First-principles data

revTPSS gives TiAl (P-6m2) a density of states within about 0.4 eV of the Fermi energy of 1.050 states/eV per atom.